First-principles data

1. ZrGaSb (#63): r2SCAN crystallographic density Dx 7.31 g/cm3, E_coh per atom 4.13 eV per atom, DOS at EF 0.439 per eV per atom